Calculated properties

| crystal | space group | functional | remark | result | expt. |
|---|---|---|---|---|---|
| rock salt CdSe | - | r2SCAN+rVV10 | without LO-TO splitting | highest zone-center phonon 99 cm-1 | CdSe (wurtzite, P63mc): zone-centre TO phonon 166 cm⁻¹ (single crystal, A1) |
| orthorhombic ZnAl | Cmmm | GGA-PBEsol | - | density 4.817 g/cm³; mean distance to the nearest neighbour 2.639 Å; lattice constant a 2.639 Å; lattice constant b 5.039 Å; lattice constant c 4.788 Å; mean distance from the Zn site to its 10 nearest neighbours 2.759 Å | - |